crystal, case, method, mean Born charge of beryllium [e], mean Born charge of hafnium [e], mean Born charge of zirconium [e], mean Born charge of oxygen [e]
tetragonal (P42/nmc) Hf0.5Zr0.5O2 with Be on 3.12% of the cation sites and compensating vacancies on 1.56% of the O sites, "clamped to the polar phase's (001) plane at -2% biaxial strain, in its own lowest orientation, one quasi-random Zr16Hf15BeO63 cell", r²SCAN+rVV10, 2.02, 5.27, 5.37, -2.65